First-principles data

DFT-PBEsol gives Al$_{4}$PAs$_{2}$Sb (space group Pmm2) a transverse speed of sound in a polycrystal of 3.220 km/s and an elastic Debye temperature of 371.4 K.